First-principles data

r²SCAN predicts that LiCdInSe₃ (Cm, monoclinic) has a calculated E_g^dir of 1.546 eV.
r²SCAN+rVV10 predicts that AuSeCl (P-1) has a heat of formation of -0.28 eV/atom.
PBEsol predicts that Al2SnSe (I-42d) has an elastic constant C44 of 30.98 GPa, a maximum zone-centre vibrational frequency of the computational cell of 336.0 1/cm, a Poisson's ratio (Voigt–Reuss–Hill average) of 0.295, a v_L (polycrystal) of 4.594 km/s, an aggregate shear-wave velocity V_S of 2.478 km/s and a θ_D from the mean sound velocity of 275.6 K.
PBEsol predicts that Zr3Ti2NbN6 (P3m1) has a calculated energy band gap of 0.00 eV.